Simulation summary

Compound  Space group  Case  Method  Al nearest-neighbour distance at the dislocation core (q = -1) [Å]  Löwdin charge on Al at the dislocation core in charge state -1 [e]  Distance r from the core center, most stable site, charge state -1 [Å]  Percentage excess in Voronoi volume, in the pristine core, at its preferred site in charge state -1 [%]
SiC  F4̄3m, no. 216  Al on Si's site at the perfect screw dislocation, Burgers vector 1/2⟨110⟩, line along ⟨110⟩, core structure: glide set, reconstructed with a double period, one defect per 12.3 Å of line  r2SCAN  1.98  0.81  2.1  9.0